monoclinic Mo4S3Te5 (No. 8) (uniaxially strained by -2.4% along [010]) was studied in r²SCAN+rVV10, where its cell volume per atom equals 22.8 Å^3/atom.

Ti3MoAl8 (Imm2) was studied in PET-OMat-S (machine-learned potential), where its B0 equals 112 GPa.